First-principles data

ordered In₀.₅Al₀.₅N [P3m1, no. 156], +1% uniaxial strain along [0001]; MACE-MPA-0 (machine-learned potential) (remark: without LO-TO splitting); maximum zone-center phonon frequency (no LO-TO splitting): 695 cm^-1
ordered SnS₁.₂₅Se₀.₇₅ [P3m1, no. 156], -1% biaxial strain in the (0001) plane; PBE+D3(BJ); E_strained − E_unstrained: 2.137 meV atom⁻¹; mean biaxial stress (tension positive): -1.426 GPa
LiSbZr2O6 [C2/m]; r2SCAN meta-GGA (remark: doubtful: it includes the strain energy of another functional's geometry); ΔEf: -2.8 eV atom⁻¹
Pt₆EuB₄ [P3̄m1, no. 164]; PBE+U; ΔEf: -0.4 eV atom⁻¹
BaSiSO₆ [F4̄3m, no. 216]; DFT (PBE) (remark: without LO-TO splitting); maximum zone-center phonon frequency (no LO-TO splitting): 587 cm^-1
Ca2TiNbO6 [P4/mmm]; DFT (PBEsol); D_calc: 4.383 g cm⁻³; mean nearest-neighbour distance: 2.113 Å; lattice constant a: 5.529 Å; length of lattice vector c: 3.928 Å; mean Ca-site bond distance (CN = 12): 2.769 Å
NbHfBa₂O₆ [P4/mmm, no. 123], +4.5% shear strain between [001] and [110]; DFT (PBEsol); mean nearest-neighbour distance: 2.210 Å; shortest Nb–neighbor distance in the first coordination shell: 2.034 Å; distance from Nb to its farthest first-shell neighbor: 2.059 Å
WSnO₅ [Pmn2₁, no. 31]; PET-OMAD-S (machine-learned potential); mean atomic volume: 14 Å^3/atom
alpha-V₂Zn₃O₈, +2.4% biaxial strain in the (100) plane; SevenNet-0+D3(BJ) (machine-learned potential); mean atomic volume: 12 Å^3/atom
ordered Zr₀.₇₅Hf₀.₂₅O₂ [P4/mmm, no. 123]; DFT-LDA; mean atomic volume: 11 Å^3/atom
MgAu2P [Cmcm]; revPBE; density of electronic states g(E) within roughly 0.4 eV on either side of the Fermi level: 0.252 states/eV per atom
MoNi₂Sr₃O₉ [P6₃/mmc, no. 194]; PBE+U; largest local magnetic moment (spin contribution): 1.510 μB